Relaxed structures from a DFT study of Pb on Zn's site in Zn4SeS3 (P-43m)

They can include metastable forms and reference structures, such as a clean host or a free molecule. Learned potentials proposed many of the starting structures, and made any amorphous part.

A periodic cell (PbS18Se6Zn23, charge -2), relaxed in HSE06:
48
Lattice="-5.4591 -5.4591 5.4591 -5.4591 5.4591 5.4591 -5.4591 0 -10.9182" pbc="T T T"
Zn -6.848 1.298 -6.789
S -7.887 -2.377 -5.919
Se -10.902 -0.036 -5.47
S -8.212 2.682 -5.48
Se -5.541 -0.101 -5.337
Zn -4.057 1.328 -4.131
Zn -9.501 1.392 -4.073
Zn -12.314 3.996 -4.049
Pb -9.247 -3.775 -3.931
Zn -7.121 -1.763 -3.736
S -2.68 0.011 -2.791
S -10.896 2.669 -2.761
S -8.221 0.06 -2.674
S -5.38 2.664 -2.741
S -11.179 -2.488 -2.467
Zn -7.261 -3.642 -1.899
Zn -12.318 1.338 -1.492
Zn -3.891 -1.366 -1.362
Zn -6.837 1.433 -1.414
Zn -9.561 -1.293 -1.294
Zn -9.614 3.942 -1.257
S -8.232 -2.686 0.041
Se -5.435 -0.027 -0.044
Se -11.008 0.062 0.116
S -8.161 2.643 0.067
Zn -4.05 1.416 1.303
Zn -6.8 4.077 1.332
Zn -12.32 -1.53 1.423
Zn -6.846 -1.409 1.375
Zn -9.463 1.354 1.47
S -2.705 0.071 2.616
S -5.465 -2.739 2.684
S -5.463 2.663 2.664
S -8.145 -0.06 2.76
S -10.658 2.757 2.802
S -13.502 -0.391 2.994
Zn -4.086 -1.316 3.887
Zn -6.842 -4.078 4.024
Zn -4.089 3.98 4.017
Zn -9.589 -1.357 4.087
Zn -6.846 1.385 4.062
Se -11.037 0.08 5.34
Se -5.601 5.268 5.307
S -8.18 -2.712 5.399
S -8.179 2.647 5.503
Zn -6.929 -1.376 6.843
Zn -9.614 1.314 6.788
S -8.271 -0.01 8.162

A periodic cell (PbS18Se6Zn23, charge -4), relaxed in HSE06:
48
Lattice="-5.4591 -5.4591 5.4591 -5.4591 5.4591 5.4591 -5.4591 0 -10.9182" pbc="T T T"
Zn -6.904 1.405 -6.86
S -7.878 -2.286 -5.767
Se -5.311 0.11 -5.556
S -8.282 2.683 -5.494
Se -10.945 0.053 -5.416
Zn -6.702 -1.255 -4.083
Pb -9.149 -4.09 -3.997
Zn -9.536 1.475 -3.974
Zn -12.309 3.949 -3.979
S -8.092 0.092 -2.787
S -2.724 -0.082 -2.734
S -10.985 2.632 -2.652
S -11.275 -2.474 -2.586
Zn -7.391 -3.657 -1.888
Zn -9.161 -1.803 -1.746
Zn -4.033 -1.461 -1.391
Zn -6.824 1.493 -1.427
Zn -9.543 3.905 -1.405
Zn -12.734 0.936 -0.768
Se -10.565 -0.223 -0.161
Se -5.479 -0.051 -0.025
S -8.179 2.629 0.096
S -8.013 -2.8 0.256
Zn -12.746 -0.847 0.919
Zn -4.065 1.387 1.293
Zn -6.824 4.072 1.319
Zn -9.539 1.248 1.383
Zn -9.467 -4.044 1.477
Zn -6.83 -1.359 1.525
S -2.74 0.047 2.626
S -5.49 2.645 2.646
S -10.854 -2.767 2.72
S -10.823 2.738 2.658
S -5.443 -2.702 2.843
S -8.184 -0.011 2.839
S -13.184 -0.561 3.153
Zn -6.913 -4.089 4.048
Zn -4.073 -1.247 4.039
Zn -4.109 3.992 3.986
Zn -9.646 -1.396 4.085
Zn -6.88 1.433 4.094
Se -5.693 5.214 5.284
S -8.214 -2.71 5.413
Se -10.982 0.085 5.423
S -8.248 2.671 5.524
Zn -6.997 -1.307 6.837
Zn -9.642 1.366 6.888
S -8.301 0.041 8.192

A periodic cell (PbS18Se6Zn23, charge -3, net moment 1 μB), relaxed in HSE06:
48
Lattice="-5.4591 -5.4591 5.4591 -5.4591 5.4591 5.4591 -5.4591 0 -10.9182" pbc="T T T"
Zn -6.821 1.354 -6.822
S -7.826 -2.119 -5.992
S -8.215 2.707 -5.472
Se -5.523 -0.036 -5.338
Pb -8.89 -4.152 -4.328
Zn -9.51 1.425 -4.051
Zn -12.371 -1.388 -3.999
Zn -12.362 3.985 -3.94
Zn -7.248 -1.843 -3.728
S -2.683 0.028 -2.785
S -8.213 0.06 -2.702
S -10.936 2.63 -2.698
S -11.065 -2.65 -2.645
Zn -7.314 -3.682 -1.987
Zn -9.549 -1.415 -1.421
Zn -3.899 -1.373 -1.374
Zn -6.843 1.443 -1.436
Zn -12.431 1.328 -1.27
Zn -9.663 3.943 -1.232
Se -5.436 -0.01 -0.052
S -8.177 -2.71 0
Se -10.887 -0.016 0.066
S -8.156 2.633 0.078
Zn -9.485 -4.102 1.308
Zn -4.076 1.46 1.296
Zn -6.812 4.081 1.337
Zn -12.314 -1.469 1.4
Zn -6.841 -1.41 1.357
Zn -9.454 1.335 1.473
S -2.76 0.126 2.619
S -10.825 -2.787 2.707
S -5.474 -2.724 2.713
S -5.474 2.694 2.694
S -8.126 -0.064 2.772
S -10.646 2.757 2.781
S -13.432 -0.48 3.117
Zn -4.164 -1.231 3.918
Zn -6.885 -4.038 4.047
Zn -9.603 -1.343 4.084
Zn -6.876 1.421 4.081
Zn -4.114 4.042 4.083
Se -5.724 5.261 5.349
S -8.197 -2.665 5.414
Se -11.018 0.085 5.376
Se -5.5 0.018 5.491
S -8.206 2.664 5.542
Zn -9.606 1.311 6.834
S -8.27 -0.002 8.209

A periodic cell (PbS18Se6Zn23, charge +2), relaxed in DD-RSH-CAM:
48
Lattice="-5.4591 -5.4591 5.4591 -5.4591 5.4591 5.4591 -5.4591 0 -10.9182" pbc="T T T"
Zn -6.92 1.351 -6.8
S -8.106 -2.644 -5.523
Se -10.91 0.012 -5.453
Se -5.443 0.01 -5.468
S -8.196 2.743 -5.449
Pb -9.557 -4.098 -4.099
Zn -9.514 1.394 -4.058
Zn -6.777 -1.328 -3.979
S -8.181 0.019 -2.728
S -2.731 -0.011 -2.733
S -10.906 2.743 -2.741
S -5.444 2.715 -2.714
S -10.978 -2.642 -2.65
Zn -12.253 1.348 -1.463
Zn -4.053 -1.392 -1.389
Zn -6.838 1.398 -1.383
Zn -6.773 -3.981 -1.318
Zn -9.435 -1.324 -1.322
Zn -9.545 3.989 -1.326
S -8.186 -2.729 0.02
Se -10.916 0.017 0.016
Se -5.458 -0.015 -0.004
S -8.168 2.716 0.01
Zn -9.509 -4.059 1.414
Zn -12.236 -1.467 1.366
Zn -6.854 -1.379 1.405
Zn -9.486 1.396 1.418
Zn -4.092 1.398 1.377
Zn -6.859 4.06 1.403
Zn -1.485 -1.476 1.454
S -5.453 -2.734 2.717
S -8.181 -0.007 2.736
S -2.731 0.016 2.715
S -10.893 2.728 2.728
S -5.47 2.717 2.724
S -13.562 -0.052 2.808
Zn -6.945 -3.976 3.976
Zn -4.126 -1.336 3.992
Zn -4.006 3.984 3.976
Zn -9.515 -1.388 4.051
Zn -6.863 1.389 4.054
Se -5.586 5.344 5.334
S -8.193 2.712 5.447
S -8.203 -2.731 5.465
Se -10.919 -0.024 5.46
Zn -6.925 -1.336 6.79
Zn -9.539 1.397 6.833
S -8.201 0.014 8.187

A periodic cell (PbS18Se6Zn23, charge +1, net moment 1 μB), relaxed in DD-RSH-CAM:
48
Lattice="-5.4591 -5.4591 5.4591 -5.4591 5.4591 5.4591 -5.4591 0 -10.9182" pbc="T T T"
Zn -6.922 1.369 -6.81
S -8.03 -2.562 -5.63
Se -10.909 -0.006 -5.459
Se -5.418 0.023 -5.491
S -8.204 2.73 -5.435
Zn -9.509 1.377 -4.06
Pb -9.495 -4.049 -4.042
Zn -6.778 -1.334 -4.035
S -2.728 -0.026 -2.754
S -10.883 2.732 -2.756
S -5.454 -2.729 -2.725
S -8.178 -0.006 -2.732
S -5.413 2.679 -2.723
S -11.081 -2.56 -2.578
Zn -12.247 1.371 -1.46
Zn -4.045 -1.404 -1.4
Zn -6.84 1.384 -1.396
Zn -6.78 -4.038 -1.331
Zn -9.484 -1.33 -1.332
Zn -9.519 3.967 -1.326
S -8.175 -2.725 -0.009
Se -10.924 0.028 0.041
Se -5.449 -0.02 -0.012
S -8.166 2.675 0.034
Zn -9.48 -4.069 1.386
Zn -12.233 -1.489 1.383
Zn -6.858 -1.385 1.392
Zn -9.501 1.39 1.446
Zn -4.067 1.4 1.354
Zn -6.845 4.036 1.402
S -5.466 -2.721 2.719
S -8.178 -0.015 2.742
S -2.718 0.027 2.684
S -5.45 2.694 2.714
S -13.476 -0.176 2.89
Zn -6.913 -4.022 3.991
Zn -4.092 -1.331 3.975
Zn -4.021 3.996 4
Zn -9.515 -1.404 4.05
Zn -6.851 1.387 4.059
Se -5.586 5.328 5.319
S -8.183 -2.729 5.446
Se -10.889 -0.03 5.487
S -8.198 2.7 5.452
Zn -6.933 -1.332 6.816
Zn -9.535 1.408 6.861
Zn -6.908 3.996 6.884
S -8.211 0.029 8.201

A periodic cell (PbS18Se6Zn23), relaxed in DD-RSH-CAM with forces of up to 0.11 eV/Å left:
48
Lattice="-5.4591 -5.4591 5.4591 -5.4591 5.4591 5.4591 -5.4591 0 -10.9182" pbc="T T T"
Zn -6.94 1.385 -6.812
S -7.987 -2.465 -5.756
Se -5.393 0.051 -5.504
S -8.231 2.721 -5.416
Zn -6.793 -1.323 -4.098
Zn -9.516 1.365 -4.053
Zn -12.318 4.054 -4.05
Pb -9.316 -3.886 -3.852
S -10.874 2.728 -2.77
S -5.495 -2.709 -2.712
S -8.188 -0.026 -2.728
S -2.705 -0.028 -2.736
S -5.381 2.64 -2.724
S -11.221 -2.472 -2.523
Zn -12.257 1.396 -1.461
Zn -14.962 -1.407 -1.4
Zn -4.061 -1.392 -1.398
Zn -6.858 1.386 -1.402
Zn -9.563 -1.325 -1.338
Zn -9.519 3.934 -1.307
S -8.181 -2.714 -0.042
Se -5.456 0 -0.004
Se -10.948 0.056 0.075
S -8.168 2.643 0.083
Zn -9.438 -4.077 1.379
Zn -12.228 -1.524 1.389
Zn -6.886 -1.371 1.376
Zn -4.071 1.44 1.353
Zn -6.835 4.037 1.402
Zn -9.531 1.396 1.487
S -5.504 -2.695 2.714
S -2.727 0.064 2.651
S -5.443 2.719 2.743
S -8.185 -0.007 2.761
S -13.389 -0.341 2.985
Zn -4.1 -1.301 3.944
Zn -6.871 -4.05 4.042
Zn -9.537 -1.402 4.052
Zn -12.259 1.36 4.119
Zn -6.851 1.405 4.074
S -8.19 -2.714 5.432
Se -5.483 5.447 5.43
Se -10.861 -0.011 5.52
Se -5.466 -0.007 5.46
S -8.189 2.739 5.458
Zn -6.979 -1.301 6.83
Zn -9.535 1.461 6.88
S -8.248 0.074 8.214

A periodic cell (PbS18Se6Zn23, charge -1, net moment 1 μB), relaxed in DD-RSH-CAM:
48
Lattice="-5.4591 -5.4591 5.4591 -5.4591 5.4591 5.4591 -5.4591 0 -10.9182" pbc="T T T"
Zn -6.947 1.333 -6.855
S -7.964 -2.463 -5.822
Se -5.429 0.009 -5.494
S -8.254 2.684 -5.483
Zn -6.85 -1.391 -4.062
Zn -9.531 1.376 -4.077
Pb -9.118 -3.719 -3.681
S -5.397 2.631 -2.755
S -10.929 2.683 -2.791
S -5.442 -2.716 -2.722
S -8.204 0.008 -2.741
S -2.705 -0.039 -2.747
S -11.262 -2.483 -2.525
Zn -6.92 -4.046 -1.457
Zn -12.306 1.335 -1.487
Zn -9.541 -1.38 -1.39
Zn -4.037 -1.405 -1.404
Zn -6.877 1.406 -1.423
Zn -9.579 3.892 -1.336
S -8.203 -2.717 0.006
Se -16.371 0 -0.003
Se -10.953 0.016 0.042
Se -5.478 -0.018 -0.032
S -8.196 2.628 0.071
Zn -12.271 -1.561 1.337
Zn -4.082 1.419 1.326
Zn -9.46 -4.11 1.372
Zn -6.889 -1.387 1.387
Zn -6.853 4.035 1.368
Zn -9.541 1.361 1.465
S -2.752 0.028 2.615
S -5.517 -2.728 2.703
S -5.47 2.697 2.699
S -8.196 -0.025 2.758
S -13.404 -0.446 2.983
Zn -4.114 -1.337 3.922
Zn -9.577 -1.406 4.039
Zn -6.845 -4.111 4.063
Zn -6.864 1.396 4.058
Zn -4.121 4.053 4.057
S -8.218 -2.734 5.391
Se -10.937 0.015 5.448
Se -5.477 -0.028 5.44
S -8.202 2.706 5.455
Zn -6.993 -1.348 6.799
Zn -9.573 1.42 6.844
Zn -6.843 4.059 6.804
S -8.287 0.023 8.168

A periodic cell (PbS18Se6Zn23, charge -2), relaxed in DD-RSH-CAM:
48
Lattice="-5.4591 -5.4591 5.4591 -5.4591 5.4591 5.4591 -5.4591 0 -10.9182" pbc="T T T"
Zn -6.86 1.286 -6.788
S -7.868 -2.369 -5.941
S -8.223 2.683 -5.489
Se -5.53 -0.089 -5.328
Zn -9.497 1.389 -4.076
Zn -12.313 3.995 -4.038
Pb -9.208 -3.755 -3.938
Zn -7.082 -1.734 -3.763
S -2.679 0.018 -2.775
S -10.899 2.654 -2.767
S -8.218 0.06 -2.676
S -5.386 2.675 -2.739
S -11.183 -2.503 -2.467
Zn -7.221 -3.702 -1.861
Zn -12.326 1.32 -1.5
Zn -3.884 -1.367 -1.356
Zn -6.841 1.438 -1.415
Zn -9.55 -1.311 -1.313
Zn -9.632 3.917 -1.249
S -8.231 -2.69 0.041
Se -5.438 -0.031 -0.044
Se -11.007 0.057 0.113
S -8.161 2.64 0.074
Zn -9.509 -4.122 1.345
Zn -4.052 1.422 1.294
Zn -6.814 4.086 1.335
Zn -12.331 -1.532 1.414
Zn -6.848 -1.414 1.381
Zn -9.47 1.351 1.473
S -2.712 0.075 2.606
S -5.465 -2.739 2.695
S -5.463 2.672 2.651
S -8.138 -0.05 2.762
S -10.664 2.757 2.807
S -13.544 -0.408 2.975
Zn -4.084 -1.314 3.886
Zn -6.834 -4.077 4.044
Zn -4.099 3.989 4.022
Zn -9.589 -1.343 4.076
Zn -6.841 1.401 4.061
Se -11.049 0.091 5.332
Se -5.591 5.278 5.336
S -8.185 -2.7 5.393
Se -5.445 -0.038 5.446
S -8.179 2.646 5.512
Zn -6.928 -1.381 6.844
Zn -9.624 1.323 6.787
S -8.288 -0.017 8.151

A periodic cell (PbS18Se6Zn23, charge -4), relaxed in DD-RSH-CAM:
48
Lattice="-5.4591 -5.4591 5.4591 -5.4591 5.4591 5.4591 -5.4591 0 -10.9182" pbc="T T T"
Zn -6.909 1.392 -6.855
S -7.906 -2.263 -5.767
Se -5.322 0.096 -5.541
S -8.287 2.678 -5.484
Zn -6.719 -1.286 -4.059
Pb -9.11 -4.11 -4.003
Zn -9.537 1.459 -3.96
Zn -12.307 3.945 -3.96
S -8.096 0.073 -2.771
S -2.723 -0.049 -2.737
S -11.282 -2.486 -2.599
S -11.025 2.576 -2.627
Zn -7.32 -3.754 -1.862
Zn -9.164 -1.832 -1.752
Zn -4.013 -1.445 -1.391
Zn -6.833 1.517 -1.443
Zn -9.586 3.856 -1.369
Zn -12.66 0.98 -0.803
Se -10.538 -0.236 -0.154
Se -5.479 -0.033 -0.045
S -8.173 2.623 0.122
S -8.015 -2.785 0.217
Zn -12.701 -0.871 0.927
Zn -4.067 1.401 1.282
Zn -6.83 4.095 1.322
Zn -9.53 1.237 1.398
Zn -9.465 -4.032 1.454
Zn -6.832 -1.349 1.507
S -2.748 0.057 2.615
S -5.478 2.669 2.638
S -10.87 -2.746 2.677
S -10.801 2.735 2.669
S -5.452 -2.696 2.837
S -8.165 -0.003 2.844
S -13.238 -0.631 3.155
Zn -4.09 -1.225 4.027
Zn -4.098 4.014 4.011
Zn -6.903 -4.085 4.067
Zn -9.661 -1.381 4.058
Zn -6.876 1.472 4.09
Se -5.695 5.215 5.309
S -8.231 -2.691 5.395
Se -10.993 0.111 5.405
Se -5.499 0.066 5.496
S -8.256 2.681 5.535
Zn -7.007 -1.301 6.83
Zn -9.648 1.372 6.889
S -8.305 0.048 8.196

A periodic cell (PbS18Se6Zn23, charge -3, net moment 1 μB), relaxed in DD-RSH-CAM:
48
Lattice="-5.4591 -5.4591 5.4591 -5.4591 5.4591 5.4591 -5.4591 0 -10.9182" pbc="T T T"
Zn -6.914 -1.493 -9.344
Zn -6.849 1.318 -6.81
S -7.765 -2.064 -6.072
S -8.226 2.697 -5.481
Se -5.502 -0.033 -5.308
Pb -8.835 -4.013 -4.352
Zn -9.497 1.406 -4.051
Zn -12.372 -1.409 -3.986
Zn -7.105 -1.778 -3.801
S -2.672 0.05 -2.762
S -8.196 0.036 -2.708
S -10.946 2.568 -2.689
S -11.075 -2.703 -2.646
Zn -7.215 -3.76 -1.964
Zn -9.53 -1.462 -1.463
Zn -6.854 1.447 -1.446
Zn -3.88 -1.352 -1.348
Zn -12.463 1.289 -1.258
Zn -9.699 3.89 -1.219
S -8.157 -2.723 -0.024
Se -10.867 -0.055 0.046
Se -5.445 -0.001 -0.047
S -8.16 2.631 0.081
Zn -9.466 -4.075 1.326
Zn -4.099 1.496 1.296
Zn -6.836 4.103 1.332
Zn -12.337 -1.463 1.389
Zn -6.844 -1.419 1.355
Zn -9.458 1.313 1.459
S -2.797 0.141 2.609
S -10.835 -2.771 2.706
S -5.487 -2.74 2.725
S -5.492 2.733 2.7
S -8.117 -0.058 2.772
S -10.617 2.76 2.787
S -13.554 -0.48 3.041
Zn -4.179 -1.238 3.922
Zn -6.864 -4.05 4.105
Zn -9.606 -1.324 4.067
Zn -6.869 1.436 4.088
Zn -4.137 4.071 4.124
Se -11.055 0.108 5.337
S -8.212 -2.646 5.409
Se -5.712 5.276 5.445
Se -5.508 0.005 5.498
S -8.207 2.664 5.556
Zn -9.629 1.312 6.821
S -8.3 -0.02 8.193
